At the r²SCAN+rVV10 level, LaTe(100) on top of SiO2(110) (I-42d) shows a dipole potential step across the interface of -1.28 eV. At the r²SCAN+rVV10 level, Ti2GaN(0001) on top of HfO2(010) (Pbca) shows a dipole potential step across the interface of 0.69 eV. At the r²SCAN+rVV10 level, ZnSiO3(100) on top of Mg4Ta2O9(0001) shows a dipole potential step across the interface of 1.18 eV. According to r²SCAN+rVV10, a vertical PbI2/PtSSe heterostructure of monolayers has an interlayer dipole step of -0.077 eV.